Computed values

monoclinic NiV2S4(010) in C2/m, 6.3 Å thick layer
functional: HSE
electron work function: 5.38 eV

TaMnCo2 in Fm-3m, (110) surface, 6.2 Å film
functional: r2SCAN+rVV10
electron work function: 4.77 eV

trigonal Nb4V2Mo3(0001) in P-3m1, 16.3 Å thick layer
functional: r²SCAN
electron work function: 3.94 eV

WRu2 in I41/amd, (001) surface, 17.6 Å film
functional: r²SCAN
electron work function: 4.95 eV

orthorhombic Ca2AgN(001) in Cmcm, 9.8 Å thick layer
functional: r2SCAN+D3(BJ)
electron work function: 2.70 eV

tetragonal MgTaNi2(110) in P4/mmm, 8.7 Å thick layer
functional: r2SCAN+rVV10
electron work function: 4.28 eV

Y4AgZn in P4/mmm, (101) surface, 10.2 Å film
functional: HSE
electron work function: 2.93 eV

monoclinic Ag2SbF8(010) in C2/m, 7.7 Å thick layer
functional: BEEF-vdW
electron work function: 7.63 eV

tetragonal TiNbPdZn(110) in P4mm, 4.0 Å thick layer
functional: HISS+SOC
electron work function: 4.05 eV

orthorhombic PtAu(100) in Cmmm, 8.3 Å thick layer
functional: GGA-PBEsol
electron work function: 5.16 eV

triclinic Pd7Cu4In(001) in P-1, 19.8 Å thick layer
functional: WC
electron work function: 4.95 eV

monoclinic ZrCoSi(010) in P21/m, 3.8 Å thick layer
functional: SG4
electron work function: 3.15 eV

AgBrCl, two-dimensional crystal
functional: HSE
remark: doubtful
electron work function: 6.67 eV

tetragonal V5WRu4(110) in P4/mmm, 4.2 Å thick layer
functional: HSE
electron work function: 4.63 eV

YScPd2, (110) film, about 7 Å thick
functional: WC
electron work function: 3.02 eV

tetragonal Mg3IrAu2(110) in P4/mmm, 6.6 Å thick layer
functional: HSE
electron work function: 4.20 eV

Y3AgZn2 in P4/mmm, (101) surface, 10.1 Å film
functional: r2SCAN+SOC
electron work function: 3.36 eV

RhCo3 in Pm-3m, (311) surface, 5.4 Å film
functional: BLYP
electron work function: 3.94 eV

monoclinic Ba8Au2P(100) in C2/m, 13.2 Å thick layer
functional: HSE
electron work function: 2.42 eV

monoclinic Pb2Sn2SeTe3(100) in C2/m, 7.3 Å thick layer
functional: r²SCAN
electron work function: 4.69 eV

tetragonal Pd2InAl(110) in P4/mmm, 17.3 Å thick layer
functional: r2SCAN+SOC
electron work function: 4.64 eV

Nb2CSe2 in P-3m1, sheet, 1 layer
functional: GAM
electron work function: 4.85 eV

Ag3In2Sn2 in C2/m, (110) surface, 9.0 Å film
functional: r2SCAN+SOC
electron work function: 4.31 eV

rhombohedral BaPdAgZn(11-20) in R3m, 9.0 Å thick layer
functional: r2SCAN+D3(BJ)-ATM
electron work function: 3.13 eV

monoclinic Nb2NiGe2(100) in C2/m, 8.6 Å thick layer
functional: r²SCAN
electron work function: 4.28 eV

orthorhombic Sr2CaAu(010) in Pnma, 5.2 Å thick layer
functional: v2-sregTM
electron work function: 2.50 eV

Zr4RhGe in I422, (100) surface, 6.5 Å film
functional: r²SCAN
electron work function: 3.18 eV

orthorhombic Ta2Ru5As(100) in Pbam, 10.8 Å thick layer
functional: GGA-PBEsol
electron work function: 4.30 eV

tetragonal ZrCd(100) in P4/nmm, 9.2 Å thick layer
functional: HSE
electron work function: 3.38 eV

monoclinic Y8RuCu2(110) in C2/m, 9.6 Å thick layer
functional: GGA-PBEsol
electron work function: 3.03 eV

MgHfZrPd in P4mm, (110) surface, 6.9 Å film
functional: HISS
electron work function: 3.75 eV

cubic Nb3Al2C(001) in P4132, 5.3 Å thick layer
functional: LDA
electron work function: 4.06 eV